Simulation summary

initially bare Al(110), after adsorbing 6.7 Cl per nm², 0.90 nm² cell / RPBE//r²SCAN+rVV10 (remark: r2SCAN+rVV10 missed its lab check on level shifts) / work function 5.01 eV / change in work function from the unmodified surface 0.99 eV
4H-SiC, platinum-on-silicon substitution (PtSi), 4H, Si(h) site, charge state -1, 3 unpaired electrons, free-carrier scattering neglected, defect concentration 1×10²⁰ cm⁻³ / PBEsol (partly with r²SCAN force constants) + T-matrix and Boltzmann transport (remark: the same calculation in r2SCAN missed its lab check on dopants that give free carriers; the defect's scattering is probably a little low; leaves out scattering by the defect's spin or reorientation; from a small supercell, whose images affect the defect strongly) / mean phonon-defect scattering rate (2 THz) 11 ns⁻¹ / mean phonon-defect scattering rate (3 THz) 1000 ns⁻¹ / mean phonon-defect scattering rate (4 THz) 76 ns⁻¹ / mean phonon-defect scattering rate (6 THz) 43 ns⁻¹ / mean phonon-defect scattering rate (8 THz) 92 ns⁻¹ / mean phonon-defect scattering rate (12 THz) 100 ns⁻¹
elementary step Ni(cyclo[CCHCHCHCH])(CH2CHCH2)* → Ni(CH2CHCH2)* + cyclo[CCHCHCHCH]* over NiSi2(111) with Si termination / harmonic transition-state theory on RPBE//rev-vdW-DF2 (remark: the barrier may be far too high, as the path may not begin at the reactant's lowest pose) / log10 of the forward rate constant in s⁻¹ (200 °C) 10.7 / log10 of the forward rate constant in s⁻¹ (300 °C) 11.3 / log10 of the forward rate constant in s⁻¹ (400 °C) 11.8 / log10 of the backward rate constant in s⁻¹ (300 °C, per site at unit coverages) 4.5
a-InGaZnO4 obtained at a quenching rate of 3 K ps⁻¹, Zn atom (bonded to 4 O at 1.95 to 2.06 Å), defect-free quenched configuration #5 / LAK on r²SCAN geometries (remark: such values missed their lab check; a learned potential made the glass; the sign means little, as η is near 1) / quadrupole coupling C_Q of ⁶⁷Zn 13.8 MHz
GeH4 on Ir(111) precovered with 0.25 ML O in fcc sites, (2×2) cell, coverage 0.98 × 10¹⁴ cm⁻², molecular state / vdW-DF2 (remark: not checked against measurements; at best metastable, as a reacted form is lower in r2SCAN+rVV10) / adsorption energy (negative if bound) -0.22 eV
amorphous-phase Ga2O3, Ga atom (bonded to 4 O; 3.05 Å from the defect) at an O vacancy (charge +2; the missing O was bonded to 3 Ga; nearest metals Ga at 2.0 Å, Ga at 2.1 Å, Ga at 2.7 Å, Ga at 3.0 Å and Ga at 3.0 Å) / DFT-r2SCAN (remark: such values missed their lab check; a learned potential made the glass) / quadrupole coupling C_Q of ⁷¹Ga 11.7 MHz / field-gradient asymmetry η 0.85
hydroxylated alpha-Al2O3 (0001) carrying 15.3 × 10¹⁴ bridging OH/cm², band of the O-H stretch of hydrogen-bonded OH bonded to two Al (the lower in wavenumber of 2 such; one mode per cell) at the reacting site after the step O-H* + Hf(OMe)4 → O-Hf(OMe)3* + MeOH, cell area 1.4 nm² / r²SCAN+rVV10 (remark: not checked against measurements; the product may have lower forms) / infrared intensity (per cell, field normal to the surface) 280 km/mol
amorphous In-Ga-Zn-O (In:Ga:Zn = 3:1:2), In atom (bonded to 4 O and 1 H; to 5 O without the defect; 1.84 Å from the defect) at an O vacancy holding one H (charge +1; as H on metal; the missing O was bonded to 3 In and 1 Zn; nearest metals Zn at 1.7 Å, In at 2.2 Å, In at 2.5 Å, In at 2.6 Å and In at 3.4 Å) / DFT-r2SCAN (remark: not checked against measurements; a learned potential made the glass; includes a lasting rearrangement of the glass; without the cell's charged background, about 0.2 eV higher per unit of positive charge; with the core hole its sign may differ) / initial-state In 1s binding-energy shift (relative to its element's mean in the defect-free film) 0.31 eV / initial-state In 1s binding-energy shift (relative to the same atom without the defect) 0.36 eV
N(CH3)2 adsorbed on Al-terminated θ-CuAl2(001), surface cell area 1.46 nm² / rev-vdW-DF2 (remark: the surface itself rearranges; may be far too high, as forms that rebuild the surface were set aside) / work function (6.8 per nm²) 3.33 eV
OH-terminated amorphous SiO2 (4.1 OH nm⁻²), MoCl5 adsorbed on a full inhibitor layer of 2,2,6,6-tetramethyl-3,5-heptanedione (enol) (bound by Hthd + OH* → C11H19O2* + H2O; 1.4 per nm²), lateral cell area 1.45 nm², under 10 Pa of gas / transition-state theory on HSE06-D3(BJ)//r²SCAN+rVV10 (remark: not checked against measurements; one patch of a glass that a learned potential made; the reference layer relaxed to a lower form; the slab has a lower form; with estimated vibrations) / log10 of the equilibrium fractional coverage by the intact molecule, ignoring reactions (400 °C) -7.5
clean (110) facet of Mo, reaction [C6H5N]H* + Mo(NMe2)4 → [C6H5N]Mo(NMe2)3* + HNMe2 (Mo(NMe2)4 = tetrakis(dimethylamido)molybdenum) at a full inhibitor layer of aniline (bound by aniline → C6H6N* + ½ H2; 2.6 per nm²), less one molecule per cell,, 1.54 nm² supercell / rev-vdW-DF2//r²SCAN+rVV10 (remark: not checked against measurements; an unconfirmed saddle) / transition-state energy (relative to the separated reactants) -0.53 eV
association complex formed by MoOCl3 and Al(CH3)3 in the gas phase before they exchange ligands to yield MoO(CH3)Cl2 and Al(CH3)2Cl, calculated as a doublet / ωB97X-D3(BJ) / entropy at 298 K and 1 bar relative to the separated reactants -206.9 J/(mol K) / O-Al distance (additional bond between the two reactants) 1.92 Å / O-Al Mayer bond order (additional bond between the two reactants) 0.53 / total Hirshfeld charge on the first reactant's atoms -0.12 e / net spin population on the first reactant's atoms 0.98